Computed values

We ran HSE on NiTcBr6 in P-31m and found that its size of the largest magnetic moment inside any technetium atomic sphere is 2.26 μB and its size of the largest magnetic moment inside any nickel atomic sphere is 1.59 μB.
We ran HSE on AuSe6Br2 in P-1 and found that its size of the largest magnetic moment inside any gold atomic sphere is 0.32 μB and its size of the largest magnetic moment inside any bromine atomic sphere is 0.13 μB.